First-principles data

B3LYP-D4/C-PCM predicts that the intermediate in the aqueous cleavage of the Ge-Ge bond of GeH-Ge at a corner of a ten-atom cage cut from germanium and capped with H, as on a (111) face (a cluster model of germanium) by OH⁻ (3 further explicit waters, etchant at 1 mol/L, direct path with no adduct; at this point: with the bond broken and a new group on the center) has a length of the Ge–Ge bond to the leaving group of 4.786 Å, a length of the new Ge-O bond of 1.850 Å and an entering group–reaction centre–leaving group bond angle of 90 degrees.